HfSiC2 (P3m1) (-1.5% biaxial (11-20) strain at constant perpendicular cell length) was studied in PBE+SOC, where its calculated smallest direct gap equals 0.824 eV.
TaZr5C4Si2 (P-3m1) (on the lattice of TaTi5C4Si2) was studied in LAK, where its density of states within about 0.4 eV of the Fermi level equals 0.241 states/eV per atom.
Within PET-MAD-S 1.6 (machine-learned potential), Ti4C3N (Pm-3m) (+1.6% biaxial (001) strain at constant perpendicular cell length) is found to have an energy relative to the unstrained cell of 9.615 meV/atom and a mean in-plane stress, positive in tension of 9.178 GPa.
Al2In2P3As (Amm2) was studied in GGA-PBE, where its volume equals 24.1 Å³/atom.
Within GGA-PBEsol, NiZrSi2 (P4mm) is found to have a calculated band gap of 0.00 eV.
MgCdS2 (P3m1) (at 2 GPa) was studied in LDA, where its lattice constant a equals 3.991 Å, its lattice constant c equals 6.440 Å, its density equals 3.754 g/cm³, its mean distance to the nearest neighbour equals 2.418 Å, its shortest distance from Cd to its first shell of neighbours equals 2.462 Å and its longest distance from Cd to its first shell of neighbours equals 2.472 Å.
Al6CuRu2 (C2/m) was studied in GGA-PBEsol, where its calculated band gap equals 0.00 eV.
ordered ZnS0.5Se0.5 (P3m1) (biaxial ε_∥ = +1.2%, (0001) plane) was studied in GGA-PBEsol, where its lowest optical phonon at the zone centre (negative if imaginary) equals 32.20 cm⁻¹, its mean electronic relative permittivity equals 6.734 and its long-wavelength refractive index (mean over directions) equals 2.595.
Within HSE06@PBE, HfAl2SrO6 (P4/mmm) is found to have a calculated band gap of 3.91 eV.
Within LDA, alpha-B (R-3m) (-3% uniaxial strain along [1-100]) is found to have a calculated band gap of 1.18 eV. In experiments on unstrained B (phase not stated), the band gap is 1.55 eV (298 K).
ordered Sn0.125Si0.875 (P-43m) was studied in r²SCAN, where its volume equals 21.7 Å³/atom.
Within GW (G₀W₀@PBE), ZrSiC2 (P6_3mc) (-3% biaxial (0001) strain at constant perpendicular cell length) is found to have a calculated smallest direct gap of 1.080 eV.
Within LDA, Cd5S3SeTe (Imm2) is found to have a volume of 26.7 Å³/atom.
Within GGA-PBEsol, a sheet of molybdenum diselenide (MoSe2) is found to have an electron affinity of 3.78 eV.
rhombohedral BiFeO3 (R3c) (at 6 GPa) was studied in PBEsol+U, where its magnetic moment equals 0.00 μB/atom. As measured, BiFeO3 (perovskite) has a saturation moment per atom of 0.01 μB (in a saturating field, 5 K, weak ferromagnetism of canted antiferromagnet, epitaxial film, SQUID magnetometry).
HfCrC (Pnma) (on the lattice of HfMoC) was studied in r²SCAN, where its calculated band gap equals 0.00 eV.